Simulation summary

crystal & symmetry & theory & result \\
\hline
PtNi2Cu2Al5 & P4mm & r2SCAN-L & average volume per atom 12.8 Å3/atom \\
yavapaiite-type ZrBaP2O8 & - & SevenNet-0 (machine-learned potential) & formation enthalpy -2.87 eV per atom \\